Hf3Ge2 (P4/mbm), Na substituting for Hf (4-fold site), 1 in 18 by r2SCAN+SOC (remark: doubtful: it includes the strain energy of another functional's geometry) -> substitution energy 2.22 eV
Sr3Nb4O12 (Im-3), neutral Nb vacancy, 38-atom cell, from the pure elements by OFR2 (remark: doubtful: it includes the strain energy of another functional's geometry) -> formation energy 7.15 eV
Hf3Ir2CuAl3 (P31m), In substituting for Ir, 1 in 6 by BEEF-vdW -> substitution energy 2.91 eV
Pt5Se9Te (P1, triclinic), substitutional niobium impurity at the platinum site (Nb_Pt) (site 5 of 5), 1 in 10 by r2SCAN+rVV10 -> substitution energy -0.44 eV